Calculated properties

PET-OMat-S (machine-learned potential) run on orthorhombic barium iodide (#62), +2.25% uniaxial strain along [100], other dimensions held finished: total energy per atom referenced to zero strain = 1.752 meV/atom, tension-positive uniaxial stress = 0.551 GPa
WC run on zirconium disulfide (ZrS2), two-dimensional structure, +0.75% uniaxial strain along a shortest lattice vector finished: total energy per atom referenced to zero strain = 0.357 meV/atom, in-plane uniaxial stress (+ tensile, − compressive) = 0.559 N/m
PET-OMat-S (machine-learned potential) run on Sr2GaAl2Ge (#25), +1.5% biaxial strain in the (100) plane, other dimensions held finished: total energy per atom referenced to zero strain = 3.693 meV/atom, average in-plane stress (tensile positive) = 1.459 GPa
DFT-PBEsol run on ordered Mg0.5Zn0.5O (#166), +2% uniaxial strain along [0001], other dimensions held finished: total energy per atom referenced to zero strain = 3.529 meV/atom, tension-positive uniaxial stress = 6.277 GPa
DFT-PBE run on LiSbTi2S6 (#146), +0.75% uniaxial strain along [0001] finished: total energy per atom referenced to zero strain = 0.178 meV/atom, tension-positive uniaxial stress = 0.398 GPa
PBE+rVV10L run on Ge2SbGaTe5 (#156), +2% biaxial strain in the (0001) plane finished: total energy per atom referenced to zero strain = 4.323 meV/atom, average in-plane stress (tensile positive) = 1.239 GPa
PET-MAD-S 1.6 (machine-learned potential) run on ordered NaMg0.5Zn0.5As (#115), +2% biaxial strain in the (001) plane, other dimensions held finished: total energy per atom referenced to zero strain = 5.251 meV/atom, average in-plane stress (tensile positive) = 1.880 GPa
PET-OMat-S+D3(BJ) (machine-learned potential) run on monoclinic InGaO3, -1.5% biaxial strain in the (001) plane finished: total energy per atom referenced to zero strain = 4.872 meV/atom, average in-plane stress (tensile positive) = -4.078 GPa